Computed values

PBE predicts that orthorhombic perovskite TiBaO3 has a calculated widest DOS gap near the Fermi level EF of 2.181 eV and a calculated energy gap between occupied and unoccupied states of 2.181 eV. When TiBaO3 (P4mm) is measured, the band gap is 3.2 eV (undoped).

PBEsol gives the (110) facet of Ni2Fe3 [C2/m, No. 12] (3.8 Å thin film) a mean nearest-neighbour distance of 2.298 Å, a vertical distance between the film's topmost and bottommost nuclei of 2.469 Å and a shortest interatomic distance of 2.285 Å.

PBEsol predicts that the (100) facet of rutile TiO2 (6.9 Å thin film) has a mean nearest-neighbour distance of 1.869 Å, a vertical distance between the film's topmost and bottommost nuclei of 6.463 Å and a shortest interatomic distance of 1.842 Å.

MACE-MPA-0 (machine-learned potential) predicts that S substituting for Se (site 1 of 3) in PbPSe3 [P21/c] (1 in 24) has a substitutional energy of -0.15 eV.